{"compound": "Si(111), with one H on each top Si atom, after 5.2 exchanges per nm² of H for Cl", "system": "one impact of a neutral 25 eV Ar atom, incident along the normal, aimed at a point 0.1 Å from the highest Si atom, on a line that passes 0.10 Å from H 1.5 Å above the top and 0.10 Å from Si at the top, slab at 0 K, at the moment of the greatest force on the projectile", "method": "r2SCAN+rVV10 on r2SCAN geometries", "remark": "not checked against measurements; one trajectory, not a mean", "potential energy V (zero for the slab at rest with the projectile far away) [eV]": 7.29}
{"compound": "restructured bare β-Si3N4(0001) surface", "system": "one impact of a neutral 25 eV Ne atom, incident along the normal, aimed at a point 0.1 Å from the highest Si atom, on a line that passes 0.10 Å from Si 0.6 Å below the top and 1.66 Å from N at the top, slab at 0 K, at the moment of the greatest force on the projectile", "method": "PBEsol on r2SCAN geometries", "remark": "not checked against measurements; one trajectory, not a mean", "potential energy V (zero for the slab at rest with the projectile far away) [eV]": 16.63}
{"compound": "fluorinated (-111) surface of monoclinic HfO2 with 18.3 fluorine atoms per square nanometer", "system": "one impact of a neutral 25 eV F atom, incident along the normal, aimed at a point 0.1 Å from the highest Hf atom, on a line that passes 0.54 Å from F 1.8 Å above the top and 0.10 Å from Hf at the top, slab at 0 K, at the moment of the greatest force on the projectile", "method": "r2SCAN+rVV10 on r2SCAN geometries", "remark": "not checked against measurements; one trajectory, not a mean", "potential energy V (zero for the slab at rest with the projectile far away) [eV]": 10.56}
{"compound": "amorphous SiO2 with 2.1 OSiMe3 and 2.1 OH per nm²", "system": "one impact of a neutral 25 eV Ar atom, incident along the normal, on a line that passes 1.65 Å from H 1.5 Å above the top and 0.92 Å from O 1.2 Å below the top, slab at 0 K, at the moment of the greatest force on the projectile", "method": "RPBE on r2SCAN geometries", "remark": "not checked against measurements; one trajectory, not a mean; a learned potential made the glass", "potential energy V (zero for the slab at rest with the projectile far away) [eV]": 7.57}
{"compound": "substrate-free graphene", "system": "one impact of a neutral 50 eV Ar atom, incident along the normal, on a line that passes 1.10 Å from C at the top and 1.11 Å from C at the top, slab at 0 K, at the moment of the greatest force on the projectile", "method": "RPBE on r2SCAN geometries", "remark": "not checked against measurements; one trajectory, not a mean", "potential energy V (zero for the slab at rest with the projectile far away) [eV]": 20.98}